1. one Zn-for-Si substitution 1.5 Å deep in IrSi(011) with Si termination, unit cell with b < a < c: BEEF-vdW on rescaled rev-vdW-DF2 geometries (remark: the same calculation in rev-vdW-DF2 missed its lab check on pure metals) formation energy of substitutional Zn on the Si site (referenced to the elemental solids) 1.71 eV, impurity segregation energy, E(this site) − E(same site type 4.5 Å deep) 0.03 eV
2. clean (-111)-oriented monoclinic HfO2 surface, N atom (bonded to 2 C and Hf, and to Hf of the surface; one of 2 alike) of intact adsorbed Hf(NMe2)4, θ = 0.76 nm⁻²: HSE06 ΔSCF on r2SCAN+rVV10 geometries (remark: its lab check passed, but had no case like this) EB(N 1s) (adsorbate-free surface E_vac = 0, calibrated to one experimental line) 402.90 eV
3. Co_3/WC(0001)-W (clean surface, W-terminated), lowest in energy among the flat-lying isomers: r2SCAN+rVV10 shortest intracluster Co–Co distance 2.54 Å, nearest-neighbour distance to surface W 2.44 Å, qB(cluster) -0.71 e, cluster net spin magnetic moment from Hirshfeld analysis 4.8 μ_B, metal–support adhesion energy of the whole cluster, with the free cluster held in its adsorbed shape (positive if bound) 9.49 eV
4. ZnS (F-43m), perfect 60° dislocation, Burgers vector 1/2⟨110⟩, line along ⟨110⟩, glide plane (111), lowest core structure found, dipole array with cores 18 Å apart: r2SCAN meta-GGA (remark: not checked against measurements) prelogarithmic energy factor 0.341 eV/Å, excess volume per unit length, mean of the S and Zn cores 1.5 Å³/Å